- LaYSeS (space group R3m): DFT (r2SCAN) 5d orbital population per La atom (occupied states) 2.2, 4f orbital population per La atom (occupied states) 0.2, occupied La 4f band center relative to the Fermi level -2.33 eV, 4d orbital population per Y atom (occupied states) 2.1, 4p orbital population per Se atom (occupied states) 4.6, occupied Se 4p band center relative to the Fermi level -4.54 eV
- Hf-W-Mn compound HfWMn2 (space group Fm-3m): DFT (r2SCAN) 5d orbital population per Hf atom (occupied states) 3.2, occupied Hf 5d band center relative to the Fermi level -2.93 eV, 5d orbital population per W atom (occupied states) 4.9, occupied W 5d band center relative to the Fermi level -3.09 eV, 3d orbital population per Mn atom (occupied states) 6.0, occupied Mn 3d band center relative to the Fermi level -2.00 eV
- La-Ni-Pt-Ga compound La2NiPt4Ga3 (space group P-4m2): DFT (r2SCAN) 5d orbital population per La atom (occupied states) 2.1, occupied La 5d band center relative to the Fermi level -2.91 eV, 4f orbital population per La atom (occupied states) 0.2, occupied La 4f band center relative to the Fermi level -2.16 eV, 3d orbital population per Ni atom (occupied states) 8.9, occupied Ni 3d band center relative to the Fermi level -1.24 eV
- YBi3V4O16 (space group C222): DFT (r2SCAN) 4d orbital population per Y atom (occupied states) 1.1, DOS-weighted average of E − E_VBM over occupied Y 4d states -2.94 eV, 6s orbital population per Bi atom (occupied states) 1.8, DOS-weighted average of E − E_VBM over occupied Bi 6s states -7.54 eV, 6p orbital population per Bi atom (occupied states) 1.1, DOS-weighted average of E − E_VBM over occupied Bi 6p states -4.10 eV
- Hf-Pd-Pt compound HfPd4Pt3 (space group Immm): DFT (r2SCAN) 5d orbital population per Hf atom (occupied states) 2.8, occupied Hf 5d band center relative to the Fermi level -3.69 eV, 4d orbital population per Pd atom (occupied states) 9.3, occupied Pd 4d band center relative to the Fermi level -2.66 eV, 5d orbital population per Pt atom (occupied states) 8.9, occupied Pt 5d band center relative to the Fermi level -3.37 eV
- InCrSeF2 (space group P4/mmm): DFT (r2SCAN) 5s orbital population per In atom (occupied states) 1.5, occupied In 5s band center relative to the Fermi level -4.48 eV, 5p orbital population per In atom (occupied states) 0.9, occupied In 5p band center relative to the Fermi level -4.08 eV, 3d orbital population per Cr atom (occupied states) 4.3, occupied Cr 3d band center relative to the Fermi level -2.70 eV
- Ca-In-Ga compound CaInGa (space group C2/m): DFT (r2SCAN) 5s orbital population per In atom (occupied states) 1.2, occupied In 5s band center relative to the Fermi level -5.95 eV, 5p orbital population per In atom (occupied states) 2.4, occupied In 5p band center relative to the Fermi level -2.98 eV, 4s orbital population per Ga atom (occupied states) 1.2, occupied Ga 4s band center relative to the Fermi level -6.64 eV
- CmSiS3 (space group P2_1/c): DFT (r2SCAN) Cm 6d orbital occupancy per atom 1.7, Cm 5f orbital occupancy per atom 7.1, occupied Cm 5f band center relative to the VBM -3.10 eV, 3p orbital population per Si atom (occupied states) 2.3, 3p orbital population per S atom (occupied states) 4.6, DOS-weighted average of E − E_VBM over occupied S 3p states -2.66 eV
- Mg-Al compound Mg2Al (space group Cmcm): DFT (r2SCAN) 3p orbital population per Al atom (occupied states) 2.9, occupied Al 3p band center relative to the Fermi level -3.18 eV
- iron palladium telluride (FePd6Te) (space group P4/mmm): DFT (r2SCAN) 3d orbital population per Fe atom (occupied states) 6.3, occupied Fe 3d band center relative to the Fermi level -4.13 eV, 4d orbital population per Pd atom (occupied states) 9.3, occupied Pd 4d band center relative to the Fermi level -2.79 eV, 5s orbital population per Te atom (occupied states) 1.8, occupied Te 5s band center relative to the Fermi level -12.36 eV
- Ba-Ru-Ga compound BaRu2Ga3 (space group Cmcm): DFT (r2SCAN) 5p orbital population per Ba atom (occupied states) 5.9, occupied Ba 5p band center relative to the Fermi level -13.67 eV, 4d orbital population per Ru atom (occupied states) 7.5, occupied Ru 4d band center relative to the Fermi level -2.07 eV, 4s orbital population per Ga atom (occupied states) 1.2, occupied Ga 4s band center relative to the Fermi level -6.68 eV
- Pd-Au-Zn compound Pd3Au2Zn4 (space group C2/m): DFT (r2SCAN) 4d orbital population per Pd atom (occupied states) 9.6, occupied Pd 4d band center relative to the Fermi level -2.96 eV, 5d orbital population per Au atom (occupied states) 9.8, occupied Au 5d band center relative to the Fermi level -5.10 eV, 3d orbital population per Zn atom (occupied states) 10, occupied Zn 3d band center relative to the Fermi level -7.61 eV
- CaScFe2Si2C (space group Cm): DFT (r2SCAN) 3d orbital population per Sc atom (occupied states) 1.8, occupied Sc 3d band center relative to the Fermi level -2.32 eV, 3d orbital population per Fe atom (occupied states) 7.0, occupied Fe 3d band center relative to the Fermi level -2.31 eV, 3p orbital population per Si atom (occupied states) 3.2, occupied Si 3p band center relative to the Fermi level -3.18 eV
- RaMn2Cm2O7 (space group I4/mmm): r2SCAN+U 3d orbital population per Mn atom (occupied states) 5.0, occupied Mn 3d band center relative to the Fermi level -4.40 eV, Cm 6d orbital occupancy per atom 1.2, mean energy of the occupied curium 6d states measured from E_F -4.32 eV, Cm 5f orbital occupancy per atom 7.1, mean energy of the occupied curium 5f states measured from E_F -2.51 eV
- Co-Pt compound Co2Pt (space group Pnma): DFT (r2SCAN) 3d orbital population per Co atom (occupied states) 7.7, occupied Co 3d band center relative to the Fermi level -2.81 eV, 5d orbital population per Pt atom (occupied states) 9.1, occupied Pt 5d band center relative to the Fermi level -3.97 eV
- V-W-Mo compound VWMo2 (space group Fm-3m): DFT (r2SCAN) 3d orbital population per V atom (occupied states) 3.8, occupied V 3d band center relative to the Fermi level -1.81 eV, 5d orbital population per W atom (occupied states) 4.9, occupied W 5d band center relative to the Fermi level -2.81 eV, 4d orbital population per Mo atom (occupied states) 5.3, occupied Mo 4d band center relative to the Fermi level -2.57 eV
- lanthanum iron iridium phosphide (La2FeIr3P4) (space group P-4m2): DFT (r2SCAN) 5d orbital population per Ir atom (occupied states) 8.0, occupied Ir 5d band center relative to the Fermi level -3.48 eV, 3p orbital population per P atom (occupied states) 3.5, occupied P 3p band center relative to the Fermi level -4.79 eV
- Ac2B4O9 (space group P-1): DFT (r2SCAN) 2p orbital population per O atom (occupied states) 4.8, DOS-weighted average of E − E_VBM over occupied O 2p states -2.69 eV
- strontium tin sulfide (Sr3SnS4) (space group Pmmm): r2SCAN+rVV10 5s orbital population per Sn atom (occupied states) 1.9, DOS-weighted average of E − E_VBM over occupied Sn 5s states -5.51 eV, 5p orbital population per Sn atom (occupied states) 1.6, 3p orbital population per S atom (occupied states) 5.2, DOS-weighted average of E − E_VBM over occupied S 3p states -2.48 eV
- TlThF5 (space group P21/c): DFT (r2SCAN) 5f orbital population per Th atom (occupied states) 0.5, DOS-weighted average of E − E_VBM over occupied Th 5f states -2.73 eV, 2p orbital population per F atom (occupied states) 5.5, DOS-weighted average of E − E_VBM over occupied F 2p states -2.52 eV
- barium copper osmium oxide (BaCuOsO5) (space group C2/c): r2SCAN+U 2p orbital population per O atom (occupied states) 5.0, occupied O 2p band center relative to the Fermi level -4.16 eV
- Hf-Ti-Pd compound Hf2TiPd9 (space group P4/mmm): DFT (r2SCAN) 5d orbital population per Hf atom (occupied states) 2.7, occupied Hf 5d band center relative to the Fermi level -4.04 eV, 3d orbital population per Ti atom (occupied states) 2.6, occupied Ti 3d band center relative to the Fermi level -3.01 eV, 4d orbital population per Pd atom (occupied states) 9.3, occupied Pd 4d band center relative to the Fermi level -3.97 eV
- Cm2Sb (space group I4/mmm): r2SCAN+rVV10 Cm 6d orbital occupancy per atom 2.3, mean energy of the occupied curium 6d states measured from E_F -2.23 eV, Cm 5f orbital occupancy per atom 7.1, mean energy of the occupied curium 5f states measured from E_F -4.14 eV, 5s orbital population per Sb atom (occupied states) 1.4, occupied Sb 5s band center relative to the Fermi level -9.92 eV
- Ti8SnBi2 (space group C2/m): DFT (r2SCAN) 6s orbital population per Bi atom (occupied states) 1.6, occupied Bi 6s band center relative to the Fermi level -12.02 eV, 6p orbital population per Bi atom (occupied states) 3.8, occupied Bi 6p band center relative to the Fermi level -3.83 eV
- Sc-Pd-Zn compound Sc2PdZn (space group P4/mmm): DFT (r2SCAN) 3d orbital population per Sc atom (occupied states) 1.9, occupied Sc 3d band center relative to the Fermi level -1.90 eV, 4d orbital population per Pd atom (occupied states) 9.3, occupied Pd 4d band center relative to the Fermi level -3.59 eV, 3d orbital population per Zn atom (occupied states) 9.9, occupied Zn 3d band center relative to the Fermi level -7.31 eV
- CsBC4N4 (space group I41/a): DFT (r2SCAN) 5p orbital population per Cs atom (occupied states) 6.0, DOS-weighted average of E − E_VBM over occupied Cs 5p states -4.12 eV, 2p orbital population per B atom (occupied states) 2.3, DOS-weighted average of E − E_VBM over occupied B 2p states -4.51 eV, 2p orbital population per C atom (occupied states) 2.5, DOS-weighted average of E − E_VBM over occupied C 2p states -1.77 eV
- potassium manganese telluride (K6MnTe4) (space group P6_3mc): r2SCAN+rVV10 5p orbital population per Te atom (occupied states) 5.3, DOS-weighted average of E − E_VBM over occupied Te 5p states -1.09 eV
- Cd3O2F2 (space group P2_1/c): DFT (r2SCAN) 4d orbital population per Cd atom (occupied states) 9.9, DOS-weighted average of E − E_VBM over occupied Cd 4d states -6.18 eV, 2p orbital population per O atom (occupied states) 5.3, DOS-weighted average of E − E_VBM over occupied O 2p states -1.54 eV, 2p orbital population per F atom (occupied states) 5.8, DOS-weighted average of E − E_VBM over occupied F 2p states -3.29 eV
- FeOF (space group I4_1/a): r2SCAN+U 3d orbital population per Fe atom (occupied states) 5.6, DOS-weighted average of E − E_VBM over occupied Fe 3d states -5.37 eV, 2p orbital population per O atom (occupied states) 5.1, DOS-weighted average of E − E_VBM over occupied O 2p states -2.35 eV, 2p orbital population per F atom (occupied states) 5.7, DOS-weighted average of E − E_VBM over occupied F 2p states -4.17 eV
- ortho-II Ba4Y2Cu6O13: DFT (r2SCAN) 2p orbital population per O atom (occupied states) 5.2, occupied O 2p band center relative to the Fermi level -2.92 eV
- C5H9AuBr3N (space group Pnma): r2SCAN+rVV10 2p orbital population per C atom (occupied states) 3.0, DOS-weighted average of E − E_VBM over occupied C 2p states -4.32 eV, 4p orbital population per Br atom (occupied states) 5.4, DOS-weighted average of E − E_VBM over occupied Br 4p states -1.17 eV
- Y-Fe-Bi compound Y6Fe2Bi (space group Immm): DFT (r2SCAN) 4d orbital population per Y atom (occupied states) 2.1, occupied Y 4d band center relative to the Fermi level -1.48 eV, 3d orbital population per Fe atom (occupied states) 6.8, occupied Fe 3d band center relative to the Fermi level -2.25 eV, 6s orbital population per Bi atom (occupied states) 1.6, occupied Bi 6s band center relative to the Fermi level -11.48 eV